First-principles data

| formula | space group | method | calculated band gap [eV] |
|---|---|---|---|
| Ag₈SO₃ | F4̄3m | r2SCAN0+D4 | 2.49 |